First-principles data

[r²SCAN+D3(BJ)] Sn2S3Te [Pmc21], sheet, 1 layer (remark: doubtful): ionization energy = 5.83 eV
[PBEsol+D3(BJ)-ATM] (010) KNa2P surface [Pmmn, #59], 6.4 Å film: ionization energy = 2.66 eV